Simulation summary

| Compound | Theory | Remark | Log10 of the desorption rate constant in s⁻¹ (200 °C) | Log10 of the desorption rate constant in s⁻¹ (300 °C) | Log10 of the desorption rate constant in s⁻¹ (400 °C) |
|---|---|---|---|---|---|
| MoO₂ adsorbed on the Mo (110) facet | detailed balance with unit sticking on RPBE//rev-vdW-DF2 | the same calculation in rev-vdW-DF2 missed its lab check on binding energies; some starts fell apart, so it may be short-lived | -31.9 | -23.1 | -17.0 |
| CH₃NH₂ on Si-terminated tetragonal MoSi₂(112) | detailed balance with unit sticking on rev-vdW-DF2 | this method missed its lab check on binding energies | 4.3 | 6.3 | 7.8 |
| Al(CH₃)₃ adsorbed on the Ru (10-15) facet | detailed balance with unit sticking on RPBE//rev-vdW-DF2 | the same calculation in rev-vdW-DF2 missed its lab check on binding energies; some starts fell apart, so it may be short-lived | 1.7 | 4.5 | 6.3 |